Calculated properties

[r2SCAN+rVV10] orthorhombic C2H8AgAsF6N2 [No. 62]: electron DOS mass mde = 2.6 m_0, effective density of states for electrons at T = 300 K = 1e+20 cm⁻³, spacing of the two lowest CBs = 0.07 eV, effective mass of a hole (m*h) = 5.1 m_0, density of states effective mass of holes = 6.0 m_0, effective density of states for holes at T = 300 K = 3.7e+20 cm⁻³
[r2SCAN meta-GGA] orthorhombic CdCu2GeSe2S2 [No. 42]: electron DOS mass mde = 0.11 m_0, effective density of states for electrons at T = 300 K = 8.8e+17 cm⁻³, spacing of the two lowest CBs = 1.56 eV, effective mass of a hole (m*h) = 0.92 m_0, density of states effective mass of holes = 1.5 m_0, effective density of states for holes at T = 300 K = 4.8e+19 cm⁻³
[r2SCAN meta-GGA] monoclinic Re3HS4 [No. 12]: electron DOS mass mde = 0.69 m_0, effective density of states for electrons at T = 300 K = 1.4e+19 cm⁻³, spacing of the two lowest CBs = 0.46 eV, effective mass of a hole (m*h) = 3.0 m_0, density of states effective mass of holes = 3.0 m_0, effective density of states for holes at T = 300 K = 1.3e+20 cm⁻³
[r2SCAN+rVV10] Au3TaTe4 [P-43m]: electron DOS mass mde = 6.6 m_0, effective density of states for electrons at T = 300 K = 4.2e+20 cm⁻³, spacing of the two lowest CBs = 0.13 eV, effective mass of a hole (m*h) = 0.46 m_0, density of states effective mass of holes = 0.92 m_0, effective density of states for holes at T = 300 K = 2.2e+19 cm⁻³
[r2SCAN meta-GGA] orthorhombic ScMnKS3 [No. 63]: electron DOS mass mde = 3.7 m_0, effective density of states for electrons at T = 300 K = 1.8e+20 cm⁻³, CB1–CB2 separation within the CBM spin channel = 0.08 eV, effective mass of a hole (m*h) = 3.3 m_0, density of states effective mass of holes = 7.6 m_0, effective density of states for holes at T = 300 K = 5.2e+20 cm⁻³
[r2SCAN meta-GGA] hexagonal Ba7SiO13B3Br [No. 186]: electron DOS mass mde = 2.5 m_0, effective density of states for electrons at T = 300 K = 9.9e+19 cm⁻³, spacing of the two lowest CBs = 0.00 eV, effective mass of a hole (m*h) = 12 m_0, density of states effective mass of holes = 14 m_0, effective density of states for holes at T = 300 K = 1.3e+21 cm⁻³
[r2SCAN meta-GGA] triclinic RbH3P2O6 [No. 2]: electron DOS mass mde = 3.4 m_0, effective density of states for electrons at T = 300 K = 1.6e+20 cm⁻³, spacing of the two lowest CBs = 0.11 eV, effective mass of a hole (m*h) = 13 m_0, density of states effective mass of holes = 15 m_0, effective density of states for holes at T = 300 K = 1.5e+21 cm⁻³
[r2SCAN+U] BaV(AsO4)2 [C2/m]: electron DOS mass mde = 9.2 m_0, effective density of states for electrons at T = 300 K = 7e+20 cm⁻³, CB1–CB2 separation within the CBM spin channel = 0.05 eV, effective mass of a hole (m*h) = 5.0 m_0, density of states effective mass of holes = 4.4 m_0, effective density of states for holes at T = 300 K = 2.3e+20 cm⁻³